1. HfN [Fm-3m], free-standing 0.68 nm thick (100) film, 3 atomic layers, 300 K, current along [001]: RPBE on rescaled r2SCAN geometries (remark: not checked against measurements) ballistic conductance per width 7.70 G₀/nm, ballistic conductance per cross-sectional area 0.873 ×10¹⁵ S/m², ratio to the bulk's ballistic conductance per area 0.838, ratio to the bulk's conductivity (at the same constant relaxation time) 0.692
2. Ag [Fm-3m], substrate-free layer, 0.71 nm thick, parallel to the (111) plane, 3-atomic-layer slab, ordered Cl adsorption on the top side at a coverage of 6.9 × 10¹⁴ atoms/cm², conduction along [10-1] at 300 K: r2SCAN (remark: not checked against measurements; the adsorbed atoms are so close that they probably repel and overlap) ballistic conductance per width 5.75 G₀/nm, ballistic conductance per cross-sectional area 0.626 ×10¹⁵ S/m², ratio to the bulk's ballistic conductance per area 0.690, ratio to the bulk's conductivity (at the same constant relaxation time) 0.455, ratio to the clean film's ballistic conductance (along the same crystal direction) 0.655
3. Ta<sub>2</sub>Si [I4/mcm], substrate-free layer, 0.39 nm thick, parallel to the (101) plane, 6 atomic layers thick, terminated on each side by Ta 0.34 Å above the next Si plane before relaxation, current in the [010] direction at 300 K: RPBE on rescaled r2SCAN geometries (remark: not checked against measurements) ballistic conductance per width 3.42 G₀/nm, ballistic conductance per cross-sectional area 0.671 ×10¹⁵ S/m², ratio to the bulk's ballistic conductance per area 1.67, ratio to the bulk's conductivity (at the same constant relaxation time) 1.71
4. Ni2Si [Pnma], free-standing 1.23 nm thick (100) film, 30 atomic layers, both faces Ni-terminated and cut 0.63 Å above the next Ni layer, 300 K, current along [010]: r2SCAN (remark: not checked against measurements) ballistic conductance per width 8.13 G₀/nm, ballistic conductance per cross-sectional area 0.510 ×10¹⁵ S/m², ratio to the bulk's ballistic conductance per area 0.784, ratio to the bulk's conductivity (at the same constant relaxation time) 0.576